{"compound": "Ta₄N₃", "space_group": "I4/mmm", "system": "W interstitial, alloy with an ordered atomic arrangement", "method": "DFT (r2SCAN)", "remark": "not checked against measurements", "solution energy (against bulk W) [eV]": 9.23}
{"compound": "NiSi", "space_group": "Pnma", "system": "Co-on-Si substitution, rich limits from the elemental reference phases or the onset of spontaneous vacancy formation, neglecting secondary compound phases", "method": "RPBE on r²SCAN geometries", "remark": "not checked against measurements", "solution energy (Ni-rich, Co from bulk Co) [eV]": 0.69, "solution energy (Si-rich, Co from bulk Co) [eV]": 1.61}
{"compound": "vitreous SiO₂", "system": "one CO2 molecule, most favorable site in one cell, center to nearest glass atom 3.17 Å before insertion, shortest contact after insertion 3.04 Å for O–O", "method": "r²SCAN+rVV10", "remark": "not checked against measurements; a learned potential made the glass", "solution energy (from the free gas, negative if bound) [eV]": -0.47, "zero-point correction to the solution energy [eV]": 0.02}
{"compound": "TiAl₃", "space_group": "I4/mmm", "system": "N interstitial, most favorable position, N surrounded by 4 Al and 2 Ti atoms, supplied by NH₃ decomposition with H₂ evolution", "method": "DFT (r2SCAN)", "remark": "not checked against measurements", "solution energy (without zero-point energy) [eV]": 0.10, "solution energy (with zero-point energy) [eV]": -0.34}